Simulation summary

HfFe2 (space group Fd-3m), spins up-up-down-down; DFT-LDA; density of states within about 0.2 eV of the Fermi level 1.492 states/eV per atom; largest spin moment on one atom 0.504 μB; energy relative to the parallel start 52.30 meV per Fe atom
MnCo₇ (space group I4/mmm); r2SCAN meta-GGA; density of states within about 0.2 eV of the Fermi level 0.799 states/eV per atom; spin polarisation near the Fermi level -66.00 %; largest spin moment on one atom 3.237 μB
InGaNSb (space group Pmmm); HSE06 hybrid DFT; density of states within about 0.2 eV of the Fermi level 0.392 states/eV per atom; mean Fermi velocity 9.393 10⁵ m/s
Au2InBi (space group Pmmm); DFT-LDA; density of states within about 0.2 eV of the Fermi level 0.410 states/eV per atom; mean Fermi velocity 10.80 10⁵ m/s